Simulation summary

- perovskite BaTiO3 with 2 Na for Ba and 2 Ta for Ti in 8 formula units, one quasi-random cell, stress-free: HSE06 on r2SCAN+rVV10 geometries (remark: not checked against measurements) total energy minus the combined energy of 0.75 BaTiO3 and 0.25 NaTaO3, each in the perovskite structure 67.7 meV per formula unit